A 2D slab of boron nitride (P6̄m2) (2 layers) was studied in HSE06 (remark: doubtful), where its ionisation energy equals 6.62 eV.
A (010) surface slab of platinum silicide (about 7 Å thick, with Ti for the outermost Pt) was studied in LDA, where its magnetization M equals 0.00 μ_B/atom.
The (001) surface of Ti (Fm-3m) (12.3 Å film) was studied in rSCAN, where its mean density of states in a window of roughly ±0.2 eV centred on EF equals 1.996 states/eV per atom.
Within HSE06, HfSnS4 (Cm) is found to have a calculated energy gap of 1.87 eV.
Within PBEsol, TiNiTaCo₆Al₃ (Pmm2) (remark: doubtful: the cell and its end members may not have kept one structure) is found to have a ΔE_mix vs. Pmm2 Ti₂TaCo₆Al₃ and Pmm2 Ni₂TaCo₆Al₃ of -13.36 meV per atom.
Within PBE+D3(BJ), the As_Se defect (next to 3 Mo) in MoVS₂Se₂ (P3m1) (1 in 8) is found to have a ΔE_sub of 1.41 eV.
The (110) surface of beta-brass (CuZn) (Pm-3m) (10.3 Å film) was studied in optB88-vdW, where its mean density of states in a window of roughly ±0.2 eV centred on EF equals 0.345 states/eV per atom.
A 2D slab of ScGe₂SbS₅ (P3m1) (1 layer) was studied in PBEsol0 (remark: doubtful), where its E_vac − E_CBM equals 4.05 eV.
Within PBE+D3(BJ), the Ge_Ga defect (next to 1 Ga and 3 S) in ordered Ga₀.₅Al₀.₅Se₀.₅S₀.₅ (P3m1) (1 in 8) is found to have an a of 3.682 Å, a c of 15.89 Å, a mean dopant-site bond length (CN = 4) of 2.461 Å and a volumetric strain based on volume per atom of 0.552 %.
Within PBE+D3(BJ), the Sn_Cd defect (site 2 of 2) in MgCd₂Zn₃O₆ (Cm) (1 in 6) (remark: doubtful: it includes the strain energy of another functional's geometry) is found to have a ΔE_sub of -0.05 eV.
Within PBEsol, a (101̄0)-oriented silicon carbide surface (P6₃/mmc) (4.9 Å film) is found to have an average nearest-neighbor distance of 1.972 Å, a slab thickness between the outermost nuclei of 3.876 Å and a minimum atomic pair distance r_min of 1.959 Å.
a (110)-oriented quaternary Heusler RuFeCoSi surface (4.0 Å film) was studied in LDA, where its mean density of states in a window of roughly ±0.2 eV centred on EF equals 0.890 states/eV per atom, its spin polarization near EF equals -13.30 % and its maximum spin magnetic moment on a single atom equals 2.598 Bohr magnetons.
Within r²SCAN, the Ag_Ge defect in argutite (germanium dioxide) (1 in 8) is found to have a calculated energy gap between occupied and unoccupied states of 0.000 eV.
Within LDA, the (001) surface of ZrGaH3 (Cmcm) (8.2 Å film) (remark: doubtful: the cell's symmetry or starting geometry may have kept it from a lower structure) is found to have a mean density of states in a window of roughly ±0.2 eV centred on EF of 0.234 states/eV per atom.
In experiments on the (110) surface of AlSb (F-43m), the ionisation energy is 5.22 eV (single crystal, (110) face, 2e+17 carriers per cm³, 300 K, p-type, photoemission threshold). a (110)-oriented aluminum antimonide surface (8.7 Å film) was studied in r²SCAN, where its ionisation energy equals 5.11 eV.
a (110)-oriented RuIr surface (P4/mmm) (9.6 Å film) was studied in PBEsol (remark: doubtful: it includes the strain energy of another functional's geometry), where its specific surface energy equals 3.55 J m⁻².
Within LDA, a sheet of Sn3S2Se4 (C2/m) (1 layer) is found to have a ΔEf of -0.32 eV per atom.
A 2D slab of ordered In₀.₅Ga₀.₅Se₀.₅Te₀.₅ (R3m) (2 layers) was studied in r²SCAN+D3(BJ), where its average nearest-neighbor distance equals 2.633 Å, its thickness t measured between outermost atomic centres equals 13.60 Å and its average interlayer spacing equals 8.472 Å.
a (001)-oriented scandium aluminate perovskite surface (Pnma) (9.8 Å film) was studied in PBE, where its calculated energy gap equals 3.60 eV.
GaAlNAs (P3m1) was studied in PBEsol, where its mean atomic volume equals 16.5 Å³/atom.
The Sb_Bi defect (6-fold site) in laitakarite (Bi₄Se₃) (R3̄m) (1 in 16) was studied in HSE03, where its calculated energy gap between occupied and unoccupied states equals 0.141 eV.
a (112̄0)-oriented ordered Mg₀.₅Zn₀.₅Se surface (P3m1) (8.3 Å film) was studied in PBE+D3(BJ), where its E_vac − E_CBM equals 3.73 eV.
a (100)-oriented ordered Ga₀.₂Al₀.₈As surface (I4̄) (18.0 Å film) was studied in r²SCAN, where its calculated min. direct gap equals 0.869 eV.
Within r²SCAN, the As_Si defect (next to 6 Pt and 2 Si) in ordered PtGe₀.₃₇₅Si₀.₆₂₅ (Cm) (6.67% As) is found to have an a of 11.40 Å, a unit-cell parameter b of 7.318 Å, a c of 8.297 Å, a mean dopant-site bond length (CN = 8) of 2.696 Å and a volumetric strain based on volume per atom of 0.761 %.